triclinic Ti-Ni-Al compound Ti2NiAl9 (P-1) was studied in DFT-HSE06 (remark: doubtful: the cell and its end members may not have kept one structure), where its alloy formation enthalpy from the C2/m parent compounds NiAl3 and TiAl3 equals 104.0 meV atom⁻¹.